a free-standing (011) film of 8 cation layers cut from polar orthorhombic (Pca21) HfO2, polar axis c, with 3 HF taken up on each face per 37 Å² cell by r2SCAN+rVV10 (remark: not checked against measurements) => relative change in interlayer spacing from the bulk value for cation layers 1 and 2 (layer 1 at the positive face of the polarisation) -6.8 %, relative change in interlayer spacing from the bulk value for cation layers 2 and 3 (layer 1 at the positive face of the polarisation) 2.5 %, relative change in interlayer spacing from the bulk value for cation layers 3 and 4 (layer 1 at the positive face of the polarisation) 0.7 %, relative change in interlayer spacing from the bulk value for cation layers 4 and 5 (layer 1 at the positive face of the polarisation) 1.4 %, relative change in interlayer spacing from the bulk value for cation layers 5 and 6 (layer 1 at the positive face of the polarisation) -0.1 %, relative change in interlayer spacing from the bulk value for cation layers 6 and 7 (layer 1 at the positive face of the polarisation) 0.7 %
isolated slab with 2 metal-atom layers built from bulk P42/nmc ZrO₂ in the (001) orientation, indexed on a 3.6 × 3.6 × 5.2 Å cell, bare by r2SCAN+rVV10 (remark: this method missed its lab check) => percentage change from bulk in the separation of cation layers 1 and 2 (labelled from the surface inwards, mean of upper and lower faces) 2.7 %
slab model of the orthorhombic Pca21 Hf₀.₅Zr₀.₅O₂ (011) surface (free-standing, 8 cation layers), polar axis c, Hf and Zr in alternate planes, with 1 × (O replaced by N on the positive face and O replaced by F on the negative face) per 37 Å² cell by r2SCAN+rVV10 (remark: not checked against measurements) => relative change in interlayer spacing from the bulk value for cation layers 1 and 2 (layer 1 at the positive face of the polarisation) -27.7 %, relative change in interlayer spacing from the bulk value for cation layers 2 and 3 (layer 1 at the positive face of the polarisation) 11.8 %, relative change in interlayer spacing from the bulk value for cation layers 3 and 4 (layer 1 at the positive face of the polarisation) -3.4 %, relative change in interlayer spacing from the bulk value for cation layers 4 and 5 (layer 1 at the positive face of the polarisation) 2.7 %, relative change in interlayer spacing from the bulk value for cation layers 5 and 6 (layer 1 at the positive face of the polarisation) -2.2 %, relative change in interlayer spacing from the bulk value for cation layers 6 and 7 (layer 1 at the positive face of the polarisation) 4.5 %
free-standing (100) film of 3 cation layers cut from body-centred tetragonal (P42/mnm) ZnO, indexed on a 5.5 × 5.5 × 3.3 Å cell, bare by r2SCAN+rVV10 (remark: this method missed its lab check) => percentage change from bulk in the separation of cation layers 1 and 2 (labelled from the surface inwards, mean of upper and lower faces) -5.9 %
brookite TiO₂(100) (Pbca, free-standing slab, 6 cation layers), indexed on a 9.2 × 5.4 × 5.1 Å cell, with 1 × (O added as a peroxide) on each face per 28 Å² cell by r2SCAN+rVV10 (remark: not checked against measurements) => percentage change from bulk in the separation of cation layers 1 and 2 (labelled from the surface inwards, mean of upper and lower faces) -3.4 %, percentage change from bulk in the separation of cation layers 2 and 3 (labelled from the surface inwards, mean of upper and lower faces) 0.2 %, percentage change from bulk in the separation of cation layers 3 and 4 (labelled from the surface inwards, mean of upper and lower faces) -1.0 %
substrate-free (001) film of beta-Ga₂O₃ (C2/m) made up of 6 cationic layers, indexed on a 12.2 × 3.0 × 5.8 Å cell, 2×1 cell, with 2 × (O replaced by NH) on each face per 37 Å² cell by r2SCAN+rVV10 (remark: not checked against measurements) => percentage change from bulk in the separation of cation layers 1 and 2 (labelled from the surface inwards, mean of upper and lower faces) 4.9 %, percentage change from bulk in the separation of cation layers 2 and 3 (labelled from the surface inwards, mean of upper and lower faces) -0.7 %, percentage change from bulk in the separation of cation layers 3 and 4 (labelled from the surface inwards, mean of upper and lower faces) -0.1 %